DFT results

| Crystal | Space group | System | Functional | Density of states within about 0.4 eV of the Fermi level [states/eV per atom] |
|---|---|---|---|---|
| ordered Ba₂.₅Ca₀.₅Mg₂ | P4/mmm | In on the Mg site (In_Mg) (site 2 of 2), 1 out of 16 | BEEF-vdW | 1.097 |